Task: estimate the r2SCAN+rVV10 result for the ligand transfer F* + Al(C2H5)3 → C2H5* + AlF(C2H5)2, which hands C2H5 to a top Ga atom (originally bonded to 5 F) on GaF3(01-12) surface at its five-coordinated site (2.01 nm² cell).
Answer: carbon-gallium distance in the transition-state geometry, for the bond that forms 2.24 Å, aluminum-fluorine distance in the transition-state geometry, for the bond that forms 2.81 Å, interatomic Al-C distance in the activated complex (bond cleaved by the reaction) 2.10 Å, F–Ga distance at the saddle point, shorter of two bonds broken by the reaction 1.86 Å, F–Ga distance at the saddle point, longer of two bonds broken by the reaction 1.97 Å and lower-bound estimate of the imaginary harmonic frequency at the transition state 324 cm^-1